Simulation summary

compound & space group & case & functional & remark & result \\
\hline
tetragonal RbAuC₂ & P4/mmm & uniaxial strain ε = -1.5% along [001] & PET-OMat-S+D3(BJ) (machine-learned potential) & - & strain energy Es 6.858 meV per atom; stress along the uniaxial loading direction (positive for tension) -5.775 GPa \\
orthorhombic Ni₅Tl & Cmmm & - & HISS & doubtful: the cell isn't fully relaxed & calculated VBM–CBM gap 0.00 eV \\
hexagonal PtAg & P6̄m2 & - & LDA & - & formation energy per atom -0.03 eV atom⁻¹ \\
Sc2MnFeAu8 & I4/mmm & - & LDA & - & total magnetic moment per atom 0.57 Bohr magnetons per atom \\